r2SCAN run on Cu3GeS4 [Pmn2_1, #31] finished: width of the hyperbolic frequency range = 0.01 eV, average imaginary part of the interband relative permittivity (800–2500 nm) = 6.7
r2SCAN run on Mg6Pt [Cmcm, #63] finished: width of the hyperbolic frequency range = 0.00 eV, average imaginary part of the interband relative permittivity (800–2500 nm) = 56
r2SCAN run on YAg5Al7 [Imm2, #44] finished: width of the hyperbolic frequency range = 0.00 eV, average imaginary part of the interband relative permittivity (800–2500 nm) = 39
r2SCAN run on Ba2Mg3Ga [R-3m] finished: width of the hyperbolic frequency range = 0.00 eV, average imaginary part of the interband relative permittivity (800–2500 nm) = 40
r2SCAN run on NbV2Ir [P4_2/mmc, #131] finished: width of the hyperbolic frequency range = 0.00 eV, average imaginary part of the interband relative permittivity (800–2500 nm) = 65
r2SCAN run on Nb3MoMn2 [P4/mmm] finished: width of the hyperbolic frequency range = 0.00 eV, average imaginary part of the interband relative permittivity (800–2500 nm) = 62
r2SCAN run on La2PtCu2 [C2/m, #12] finished: width of the hyperbolic frequency range = 0.00 eV, average imaginary part of the interband relative permittivity (800–2500 nm) = 42
r2SCAN run on LaNiAl [Pnma, #62] finished: width of the hyperbolic frequency range = 0.00 eV, average imaginary part of the interband relative permittivity (800–2500 nm) = 43
r2SCAN+rVV10 run on Mg2InBi2 [P4/mbm, #127] finished: width of the hyperbolic frequency range = 0.00 eV, average imaginary part of the interband relative permittivity (800–2500 nm) = 33
r2SCAN run on Pt2AsTe [P-6m2, #187] finished: width of the hyperbolic frequency range = 0.00 eV, average imaginary part of the interband relative permittivity (800–2500 nm) = 45
r2SCAN run on Ca3La2Ru2 [C2/m, #12] finished: width of the hyperbolic frequency range = 0.00 eV, average imaginary part of the interband relative permittivity (800–2500 nm) = 27
r2SCAN run on Zn2GaAl4 [R-3m, #166] finished: width of the hyperbolic frequency range = 0.00 eV, average imaginary part of the interband relative permittivity (800–2500 nm) = 72
r2SCAN run on Ni4Au2Ge7 [C2/m, #12] finished: width of the hyperbolic frequency range = 0.00 eV, average imaginary part of the interband relative permittivity (800–2500 nm) = 46
r2SCAN run on Mg3ZnIn [C2/m, #12] finished: width of the hyperbolic frequency range = 0.00 eV, average imaginary part of the interband relative permittivity (800–2500 nm) = 63
r2SCAN+rVV10 run on BaCuBi3 [Pmn2_1, #31] finished: width of the hyperbolic frequency range = 0.00 eV, average imaginary part of the interband relative permittivity (800–2500 nm) = 41
r2SCAN run on La2Ag3InAl4 [P-4m2] finished: width of the hyperbolic frequency range = 0.00 eV, average imaginary part of the interband relative permittivity (800–2500 nm) = 25
r2SCAN run on V2IrC [R3m, #160] finished: width of the hyperbolic frequency range = 0.04 eV, average imaginary part of the interband relative permittivity (800–2500 nm) = 59
r2SCAN run on Th2Co [C2/m, #12] finished: width of the hyperbolic frequency range = 0.00 eV, average imaginary part of the interband relative permittivity (800–2500 nm) = 66
r2SCAN run on Y8GeP3Se4 [R-3m, #166] finished: width of the hyperbolic frequency range = 0.00 eV, average imaginary part of the interband relative permittivity (800–2500 nm) = 1.6
r2SCAN run on Sr3Ag4In4 [Immm, #71] finished: width of the hyperbolic frequency range = 0.00 eV, average imaginary part of the interband relative permittivity (800–2500 nm) = 35
r2SCAN run on La2ScAgO [P4/mmm, #123] finished: width of the hyperbolic frequency range = 0.00 eV, average imaginary part of the interband relative permittivity (800–2500 nm) = 24
r2SCAN run on SrAuIn [P-6m2, #187] finished: width of the hyperbolic frequency range = 0.00 eV, average imaginary part of the interband relative permittivity (800–2500 nm) = 21
r2SCAN run on Mg2Pt5ZnB2 [P4/mbm] finished: width of the hyperbolic frequency range = 0.00 eV, average imaginary part of the interband relative permittivity (800–2500 nm) = 37
r2SCAN run on Hf (hafnium) [P6_3/mmc, #194] finished: width of the hyperbolic frequency range = 0.00 eV, average imaginary part of the interband relative permittivity (800–2500 nm) = 39
r2SCAN run on Sr3Mg2Au3In [Amm2] finished: width of the hyperbolic frequency range = 0.00 eV, average imaginary part of the interband relative permittivity (800–2500 nm) = 37
r2SCAN run on Ti4C2ON [R-3m] finished: width of the hyperbolic frequency range = 0.00 eV, average imaginary part of the interband relative permittivity (800–2500 nm) = 13
r2SCAN run on Zr5AlSb3 [P6_3/mcm, #193] finished: width of the hyperbolic frequency range = 0.00 eV, average imaginary part of the interband relative permittivity (800–2500 nm) = 42
r2SCAN run on Ca4ZnTa3N8 [R-3m, #166] finished: width of the hyperbolic frequency range = 0.00 eV, average imaginary part of the interband relative permittivity (800–2500 nm) = 1.0
r2SCAN run on Sr4Pd4Al [P4_2/n, #86] finished: width of the hyperbolic frequency range = 0.00 eV, average imaginary part of the interband relative permittivity (800–2500 nm) = 31
r2SCAN run on Pb8Te [I4/mmm, #139] finished: width of the hyperbolic frequency range = 0.00 eV, average imaginary part of the interband relative permittivity (800–2500 nm) = 60
r2SCAN run on NiIr2Sn4 [R-3m, #166] finished: width of the hyperbolic frequency range = 0.00 eV, average imaginary part of the interband relative permittivity (800–2500 nm) = 35
r2SCAN run on CaRh5As2 [Immm, #71] finished: width of the hyperbolic frequency range = 0.00 eV, average imaginary part of the interband relative permittivity (800–2500 nm) = 41